Computed values

Q: What does collision-limit rate theory on PW6B95-D3(BJ)//ωB97X-D3(BJ) give for the gas-phase protolysis WH3(O)Cl + H2 → WH4(O) + HCl (remark: the same calculation in ωB97M-V missed its lab check on rates; no saddle was found, and the real rate may be far lower)?
A: The common logarithm of an upper bound on the second-order rate coefficient in cm³ molecule⁻¹ s⁻¹ at 100 °C in the infinite-pressure limit is -34.1, the common logarithm of an upper bound on the second-order rate coefficient in cm³ molecule⁻¹ s⁻¹ at 200 °C in the infinite-pressure limit is -28.6, the common logarithm of an upper bound on the second-order rate coefficient in cm³ molecule⁻¹ s⁻¹ at 300 °C in the infinite-pressure limit is -25.0 and the common logarithm of an upper bound on the second-order rate coefficient in cm³ molecule⁻¹ s⁻¹ at 400 °C in the infinite-pressure limit is -22.4.

Task: estimate the r2SCAN on HSE06 geometries result for a chlorine dopant on an oxygen site adjacent to a gallium dopant on a zirconium site in monoclinic O₂Zr (space group No. 14) (charge -1, spin 1/2, on the O site with 3 Zr at a mean 2.09 Å, about C1 symmetry, nucleus: Zr with 7 O at 2.05 to 2.30 Å, 5.64 Å from the atom with the most spin) (remark: hardly checked against measurements for such a metal; this charge is never the stable one; much of the isotropic part may be the PAW potential's error; the isotropic part is numerically unsure by about 3 MHz; the orbital term is left out, and may be large; the isotropic part lacks core polarization; in a test radical the isotropic part was over 25% off the all-electron value).
Answer: isotropic component of the ⁹¹Zr hyperfine tensor -5.38 MHz

Task: estimate the PBE0-D3(BJ)//ωB97X-D3(BJ) result for an intermediate of the gas-phase ligand exchange Ta((CH3)3CN)(N(CH3)2)3 + BCl3 → Ta((CH3)3CN)(N(CH3)2)2Cl + BCl2N(CH3)2 (singlet state, old and new bonds both present) (remark: not checked against measurements).
Answer: 298 K enthalpy referenced to the isolated reactants -171.2 kJ mol⁻¹

Task: estimate the DD-PBE0 on r2SCAN geometries result for a-SiO₂ with one OH per six Si and one extra Ga atom (+3 charge state, Fermi level at the middle of the gap, averaged over supercells using the most stable site in each) (remark: not checked against measurements; the glass is a bond-switching model).
Answer: solution energy (atomic Ga reference) 0.98 eV

Q: What does HSE06 hybrid DFT give for a bismuth dopant on a zinc site in SeZn (remark: spin-orbit coupling matters here, and is left out; the host's gap may be too narrow)?
A: The trap level Et − Ev (+1/0) is 2.05 eV and the trap depth Ec − Et (+1/0) is 0.37 eV.

Task: estimate the HSE06 at r2SCAN's lattice result for a copper dopant on a zinc site adjacent to an interstitial lithium atom in OZn (charge state 0, Cs symmetry).
Answer: average distance between the defect Li atom and 2 neighboring O atoms 1.850 angstrom

Q: What does r2SCAN molecular dynamics give for one impact of a neutral 75 eV Ar atom on fluorinated m-HfO₂(-111) slab with F coverage of 18.3 nm⁻² (at normal incidence, aiming point 0.1 Å from the highest-lying atom (F), impact line 0.08 Å from F 1.8 Å higher than the top and 0.69 Å from Hf at the top, slab temperature 0 K) (remark: not checked against measurements; one trajectory, not a mean)?
A: The number of the slab's bonds left broken between the atoms that remain, after relaxing is 20 and the count of newly formed bonds among the remaining slab atoms after relaxation is 11.

Q: What does r2SCAN meta-GGA give for substitutional tin adjacent to a carbon self-interstitial in cubic C (space group No. 227) (charge -2, Cs symmetry, local vibrational mode: the 6th highest of 6 found about its light atoms, mostly of atoms other than the defect's C) (remark: the defect has a further local mode, which wasn't calculated)?
A: The modal kinetic energy fraction (one C at 1.38 Å from the defect C) is 0.17, the fraction of the mode's kinetic energy on a nearby C atom (largest contribution among 6 such atoms) is 0.16, the squared amplitude of the normalised mass-weighted eigenvector on a nearby C atom (2nd largest value among 6 such atoms) is 0.14, the modal kinetic energy fraction (one C at 1.32 Å from the defect C) is 0.10, the modal kinetic energy fraction (one C at 1.37 Å from the defect C) is 0.08 and the fraction of the mode's kinetic energy on a nearby C atom (3rd largest contribution among 6 such atoms) is 0.04.

Task: estimate the PBE0-D3(BJ)//ωB97X-D3(BJ) result for a protonolysis intermediate (W(NH₂)₃Cl₃ + NH₃ → W(NH₂)₄Cl₂ + HCl, gas phase) (spin multiplicity 1, reacting bonds limited to the existing H-N and the new W-N) (remark: not checked against measurements).
Answer: 298 K enthalpy referenced to the isolated reactants -34.6 kJ mol⁻¹

Q: What does B3LYP-D4/C-PCM give for the seventh transition state in the aqueous cleavage of the Ge-O bond of Ge(OH)3-OSiH3 (a cluster model of SiGe's oxide) by oxalic acid (3 further explicit waters, etchant at 1 mol/L, associative path; at this point: Ge-O breaks)?
A: The Ge-O bond distance (bond to the leaving group) is 2.523 angstrom and the absolute value of the imaginary frequency is 31 cm-1.

Task: estimate the PBEsol on HSE06 geometries result for a nitrogen dopant on an oxygen site adjacent to a titanium dopant on a hafnium site in hafnon (HfO₄Si) (charge 0, spin 1/2, about Cs symmetry, nucleus: Si with 3 O at 1.62 to 1.63 Å and 1 N at 1.73 Å, 1.73 Å from the atom with the most spin).
Answer: net unpaired spin inside the atomic Voronoi polyhedron 0.014 electrons

Q: What does ωB97M-V/SMD//B3LYP-D4 with no outer waters give for [Ta(C₄H₃O₆)(OH)₄]²⁻ in aqueous solution (distorted octahedral, singlet, ligand bound by 1 alcohol O and 1 carboxyl O, protonated at alcohol O; ligand, in any protonation state: L-tartrate)?
A: The partial charge on Ta from IAO population analysis is 1.98 e, the total IAO partial charge on L-tartrate is -2.13 e, the average net charge per OH⁻ ligand from IAO population analysis is -0.46 e and the IAO charge on the most positive H is 0.413 e.

Task: estimate the RPBE result for hexagonal NTa (space group No. 189) (ε polymorph, slip plane (01-10), shear direction [0001], all other stresses zero) (remark: the same calculation in r2SCAN missed its lab check; in r2SCAN an instability sets in before the peak).
Answer: ideal shear strength (first maximum of the true stress) 27.7 GPa

Q: What does B3LYP-D4/C-PCM give for the oxidative attack of H₂O₂ on the In–As bond of the In(OH)₂(H₂O)–AsH₂ cluster model of InAs in water (non-concerted oxidation, 1 mol dm⁻³ etchant, no further explicit water molecules) (remark: this method missed its lab check; B3LYP-D4 and ωB97M-V disagree, so the saddle may be misplaced; the metal has fewer neighbors than in many solids, so may react far more easily than its film; the metal may hold too few waters; ωB97M-V's barriers on metals are below measured ones)?
A: The rise in G at 25 °C evaluated between the same two points as the ωB97M-V barrier is 83.5 kJ mol⁻¹.

Q: What does DFT (PBEsol) give for As on the Si site at the Si-terminated NiSi₂(111)/Si-terminated 3C-SiC(111) coincidence interface (one solute atom per 1.13 nm², with SiC strained 2.9% and 2.9% to fit a 9:13 surface-cell match at 13.9° rotation) (remark: the same calculation in r2SCAN missed its lab check; an idealized interface, with no sites tried inside the SiC; the conductor would break within itself first)?
A: The solute-induced change in the work of separation per solute atom in the Rice-Wang model, solute on the NiSi₂ side after fracture (negative = embrittling) is -0.51 eV.

Task: estimate the HSE06 hybrid DFT result for Er on Ti's site in tetragonal BaTiO3 (space group P4mm) (with the pure elements as reservoirs) (remark: the perfect host is probably unstable at 0 K; a hybrid suits this metal reservoir poorly; the guest's 4f shell is frozen; not checked against measurements).
Answer: formation energy with the Fermi level at midgap 0.94 eV, defect charge state q (EF at midgap) -1 e and defect formation energy ΔHD,q (q = -1, EF = EV) 2.61 eV

Q: What does rev-vdW-DF2 on r2SCAN+rVV10 geometries give for single Mg atom on freestanding 1H-MoTe₂ monolayer with an Te divacancy formed by removing the top and bottom Te atoms of one column (remark: the same calculation in r2SCAN+rVV10 missed its lab check; at its deepest site the atom has taken the place of one Mo, which it pushed off)?
A: The −ΔE_ads at the most stable site, relative to the free atom is 0.89 eV and the energy at the most stable site relative to an adatom on the pristine sheet is -0.61 eV.

Q: What does HSE06 on r2SCAN geometries give for an O atom (bonded to 2 In and 2 Ga; to 1 In and 2 Ga without the defect; 3.91 Å from the defect) at an O vacancy holding one H (charge -1; as H on metal; the missing O was bonded to 1 In and 2 Ga; nearest metals Ga at 2.0 Å, Ga at 2.2 Å, In at 2.3 Å, In at 2.8 Å and In at 3.5 Å) in a-InGaO (In:Ga = 1:1) (remark: such values missed their lab check; a learned potential made the glass; metals trap two of the electrons, and in HSE06 such forms are almost never as stable as charge +1; includes a lasting rearrangement of the glass)?
A: The ¹⁷O quadrupole coupling constant (C_Q) is 3.37 MHz.

Task: estimate the harmonic transition-state theory on rev-vdW-DF2 result for the reaction H2O* → OH* + H* on Ru(10-15) precovered with 1.8 PhEt per nm² (1.69 nm² cell, PhEt: ethylbenzene) (remark: this method missed its lab check on clean surfaces' barriers; any barrier to entering the layer is left out).
Answer: common logarithm of the reaction probability per surface collision from the gas phase at 300 °C, layer blocking not included -2.0

Q: What does binary-encounter-Bethe (BEB) theory on G0W0 levels//ωB97X-D3(BJ) give for gaseous SiF(NH2)3 (name: triaminofluorosilane) (remark: not checked against measurements)?
A: The electron energy E_max at peak ionization cross section is 82 eV.

Q: What does RPBE at r2SCAN's lattice give for a nitrogen dopant on an oxygen site adjacent to a nitrogen dopant on an oxygen site in cubic O₃Sc₂ (space group No. 206) (q = +2, point group C2)?
A: The N-N bond distance at the defect site is 1.275 angstrom.

Task: estimate the CCSD(T) with measured sublimation enthalpies result for the reaction Mo(PhEt)2(g) → Mo(s) + PhEt(g) + cyclo[C(CHCH2)CHCHCHCHCH](g) + H2(g) (PhEt: ethylbenzene).
Answer: 298 K reaction enthalpy -0.18 eV

Task: estimate the r2SCAN on r2SCAN+rVV10 geometries result for a C atom (in C12H29N3Ta; bonded to N and 3 C) of the adsorbed product of the step O-H* + Ta(NtBu)(NEt2)3 → O-Ta(NtBu)(NEt2)2* + HNEt2 on hydroxylated (0001) surface of α-Al₂O₃ with a bridging OH density of 15.3 nm⁻² (adsorbed at an areal density of 0.73/nm²) (remark: the product may have lower forms).
Answer: ground-state q_Bader(C) 0.49 e, final-state Bader charge of C, including the core-hole charge -0.64 e and gain in QTAIM electron population of the adsorbate due to the core hole (exaggerates the charge transfer) 0.14

Task: estimate the binary-encounter-Bethe (BEB) theory on G0W0 levels//ωB97X-D3(BJ) result for gaseous ZnMe(CH2tBu) (name: methyl(neopentyl)zinc) (remark: this method missed its lab check).
Answer: total electron-impact ionization cross section at the peak 21.1 Å²